Na2TiF6 (sodium hexafluorotitanate) (P-31m) by LDA -> calculated widest DOS gap near the Fermi level E_F 5.036 eV, calculated energy gap between occupied and unoccupied states 5.036 eV
FeF3 (iron(III) fluoride) (I4_1/amd), Co_Fe, 1 in every 8 substituted by PBEsol -> net magnetic moment of the simulation cell (spin only) 1 μB, largest single-site spin moment (m_max) 3.955 μB
Sn2Al2Ba(100) slab (P4/nmm), slab thickness = 10.1 Å by r2SCAN -> DOS within ~0.2 eV of E_F 0.347 states/eV per atom
NbTa2Hf3C6 (P-1), neutral Nb_Hf (site 1 of 2), simulation box of 24 atoms by PBEsol+DMFT -> maximum PM-phase persistent d-shell moment 0.079 μB, maximum equal-time d-shell moment 1.659 μB
AgPt7 (Fm-3m), neutral Pt_Ag, simulation box of 32 atoms by HISS -> DOS within ~0.4 eV of E_F 0.923 states/eV per atom
Ga3Pd4La2Si (C222), Hg_Ga (4-fold site), 1 in every 9 substituted by r2SCAN+D3(BJ) (remark: doubtful: it includes the strain energy of another functional's geometry) -> substitution energy 1.05 eV
ScTe (P63/mmc), N substituting for Te (site 2 of 2), 1 in 16 by r2SCAN -> DOS within ~0.4 eV of E_F 0.626 states/eV per atom
IrCuS2(100) slab (C2/m), slab thickness = 5.8 Å by PBEsol (remark: doubtful: the cells may differ in a second way, such as a distortion that only some of them made, so their differences needn't come from the stated change) -> electron affinity (EA) 3.93 eV
Nb2TiAs (P1), neutral v_Ti, simulation box of 32 atoms by optB88-vdW -> DOS within ~0.4 eV of E_F 0.871 states/eV per atom
kullerudite (nickel diselenide), (001)-oriented surface, slab thickness = 5.4 Å by LDA (remark: doubtful: it includes the strain energy of another functional's geometry) -> surface energy 0.67 J/m²
PdCaSeO6(11-20) slab (P312), slab thickness = 5.0 Å by HISS -> calculated band gap 3.19 eV
ZrMgSe2(10-10) slab (P6_3/mmc), slab thickness = 9.6 Å by LDA (remark: doubtful: it includes the strain energy of another functional's geometry) -> surface energy 1.16 J/m²
GaFe3 (Pm-3n), Mn_Fe, 1 in every 24 substituted by r2SCAN+rVV10 -> substitution energy 0.16 eV
AlZr2Si2 (Immm) by r2SCAN -> DOS within ~0.2 eV of E_F 0.414 states/eV per atom
Zn2Cd2S3Se (Fmm2), Cl_S (site 2 of 2), 1 in every 12 substituted by HSE06 -> calculated widest DOS gap near the Fermi level E_F 2.074 eV, calculated energy gap between occupied and unoccupied states 0.000 eV
Cu4AgGd (F-43m), neutral Ag_Cu, 24-site supercell, all Δμ = 0 relative to the elemental phases by r2SCAN -> E_f 0.32 eV
Ti2NbZn3 (P4/mmm), (110) surface, 7.9 Å film by PBEsol+DMFT -> maximum PM-phase persistent d-shell moment 0.913 μB, maximum equal-time d-shell moment 1.940 μB, m*/m_band 1.562
CuPdSr2As2 (P-6m2) by HISS (remark: doubtful) -> DOS within ~0.4 eV of E_F 0.184 states/eV per atom
ordered Cs0.75K0.25Cl (Cmmm), neutral v_K, simulation box of 32 atoms by TM -> net magnetic moment of the simulation cell (spin only) 0.985 μB, largest single-site spin moment (m_max) 0.084 μB
Zn2Rh4HfMg (P4/mmm), neutral Rh_Mg, simulation box of 32 atoms by vdW-DF3-opt2 -> DOS within ~0.4 eV of E_F 0.526 states/eV per atom
Ta3WAs4 (Cc) by vdW-DF2 (remark: doubtful: it includes the strain energy of another functional's geometry) -> E_mix (ref. WAs and TaAs, both Pnma) -13.79 meV per atom
Ba2RuInO6 (Fm-3m), N substituting for O, 1 in 18 by r2SCAN+D3(BJ) (remark: not the ground state; doubtful: it includes the strain energy of another functional's geometry) -> substitution energy 4.12 eV
Sn3In2Ni6Sb (Pmm2) by PBEsol+DMFT -> maximum PM-phase persistent d-shell moment 0.058 μB, maximum equal-time d-shell moment 0.965 μB, m*/m_band 1.218
Au2InSb(11-20) slab (P-6m2), slab thickness = 4.3 Å by sX-LDA -> calculated band gap 0.00 eV